Calculated properties

Ga7AlAs8 (F-43m), interstitial W, an ordered alloy / r²SCAN / distance from the W atom to its nearest neighbour, Ga (charge +2) 2.54 Å / distance from the W atom to its nearest neighbour, Ga (charge +1) 2.53 Å / distance from the W atom to its nearest neighbour, Ga (charge 0) 2.53 Å